r²SCAN+rVV10 run on LaNi2Au3Sb4 (space group Pm) finished: E_f = -0.28 eV/atom